Computed values

## Br-modified (100) Si (2×1 reconstruction, starting termination of one H per dimer atom, 6.8 Br-for-H substitutions per nm²), recoil ejection of Br from the surface, Br knocked outward at 0° to the surface normal, no atom higher, 1 Br-Si bond to the substrate, 1.18 nm² supercell at 0 K
r²SCAN results
remark: Bader's method divides the host's own bonds unreliably
mean Bader charge of the Si bonded to it (before the kick): 0.59 e